Simulation summary

| crystal | theory | log10 of the forward rate constant in s⁻¹ (200 °C) | log10 of the forward rate constant in s⁻¹ (300 °C) | log10 of the forward rate constant in s⁻¹ (400 °C) | log10 of the backward rate constant in s⁻¹ (300 °C, per site at unit coverages) | log10 of the reaction probability per collision from the gas (300 °C) |
|---|---|---|---|---|---|---|
| HCHO(ads) → CH2(ads) + O(ads) on Si-terminated CoSi2(111) | harmonic transition-state theory on RPBE//rev-vdW-DF2 | 7.9 | 8.8 | 9.5 | 3.8 | -4.8 |